DFT results

Within r2SCAN+rVV10, the half-Heusler LiZnN(110)/cubic Sc2O3(110) interface is found to have a work of separation of 2.46 J/m², a shortest distance across of 1.88 Å and an interface dipole of 0.379 eV.
Within r2SCAN+rVV10, the fcc Pt(111)/orthorhombic Ag2SO4(001) interface (remark: this method failed a lab check: work of separation) is found to have a work of separation of 1.29 J/m².
Within r2SCAN+rVV10, Fm-3m KCl(100) on P212121 As2O5(100) is found to have a work of separation of 0.362 J/m², a shortest distance across of 1.71 Å and an interface dipole of -1.30 eV.
Within r2SCAN+rVV10, R-3m CdCl2(0001) on R-3m Bi2GeTe4(0001) is found to have a work of separation of 0.185 J/m², a shortest distance across of 3.64 Å and an interface dipole of -0.0102 eV.
Within r2SCAN+rVV10, P63/mmc Ru(0001) on I41md NbAs(103) is found to have a work of separation of 3.58 J/m², a shortest distance across of 2.40 Å and a contact potential of 0.308 eV.
the tetragonal Ca4As2O(001)/cubic BeS(110) interface was studied in r2SCAN+rVV10, where its work of separation equals 0.565 J/m², its shortest distance across equals 2.10 Å and its interface dipole equals -1.36 eV.
Within r2SCAN+rVV10, I4/mmm Hf3Te2(001) on Fm-3m LiCl(100) (remark: this method failed a lab check: work of separation) is found to have a work of separation of 0.327 J/m².
R-3c AlF3(0001) on R-3c CaCO3(10-14) was studied in r2SCAN+rVV10, where its work of separation equals 1.30 J/m², its shortest distance across equals 1.81 Å and its interface dipole equals 3.23 eV.